Task: estimate the DFT (r2SCAN) result for TlMg2 (P-62m) (after r2SCAN structural relaxation).
Answer: average Fermi velocity 9.42 ×10⁵ m/s

Task: estimate the LAK result for RhNiAs (P4/nmm) (after r2SCAN structural relaxation).
Answer: average Fermi velocity 6.55 ×10⁵ m/s

Q: What does DFT-PBEsol give for Ir3ScSi7 (R-3c) (after r2SCAN structural relaxation) (remark: its Fermi surface is small, so slight doping could change this greatly)?
A: The average Fermi velocity is 2.83 ×10⁵ m/s.

Task: estimate the LAK result for Cd3Lu (Cmcm) (structure optimized with r2SCAN, axes chosen so that b > a > c).
Answer: average Fermi velocity 8.25 ×10⁵ m/s

Q: What does LAK give for GaCaN (P4/nmm) (after r2SCAN structural relaxation)?
A: The average Fermi velocity is 9.45 ×10⁵ m/s.

Task: estimate the hybrid DFT (HSE06) result for rock-salt HfC (after r2SCAN structural relaxation).
Answer: average Fermi velocity 8.95 ×10⁵ m/s

Task: estimate the DFT-PBEsol result for AlAu2Hf3 (Fd-3m) (after r2SCAN structural relaxation).
Answer: average Fermi velocity 2.31 ×10⁵ m/s

Task: estimate the DFT-PBEsol result for CuSr (P63/mmc) (after r2SCAN structural relaxation) (remark: without dispersion, so weakly bound layers or chains may lie too far apart).
Answer: average Fermi velocity 5.92 ×10⁵ m/s

Q: What does LAK give for SnAuMgLi (F-43m) (after r2SCAN structural relaxation) (remark: the lattice has imaginary phonons at 295 K in one or more functionals)?
A: The average Fermi velocity is 9.71 ×10⁵ m/s.

Q: What does DFT (r2SCAN) give for Hf2Si (I4/mcm) (after r2SCAN structural relaxation)?
A: The average Fermi velocity is 5.37 ×10⁵ m/s.

Q: What does DFT-PBEsol give for Rh3Li (Imm2) (r²SCAN geometry, a < c < b setting)?
A: The average Fermi velocity is 5.32 ×10⁵ m/s.

Task: estimate the hybrid DFT (HSE06) result for Ta2LaLi2O7 (I4/mmm) (after r2SCAN structural relaxation).
Answer: average Fermi velocity 7.58 ×10⁵ m/s

Task: estimate the LAK result for Bi2Hf (Pnnm) (structure optimized with r2SCAN, axes chosen so that b > a > c) (remark: without dispersion, so weakly bound layers or chains may lie too far apart).
Answer: average Fermi velocity 4.00 ×10⁵ m/s

Q: What does DFT-PBEsol give for B2 RhY (Pm-3m) (after r2SCAN structural relaxation)?
A: The average Fermi velocity is 5.79 ×10⁵ m/s.

Q: What does r2SCAN+SOC give for Cu4Sc3Ge4 (Immm) (r²SCAN geometry, a < b < c setting)?
A: The average Fermi velocity is 5.92 ×10⁵ m/s.

Q: What does LAK give for Co2LaB2 (I4/mmm) (after r2SCAN structural relaxation)?
A: The average Fermi velocity is 4.42 ×10⁵ m/s.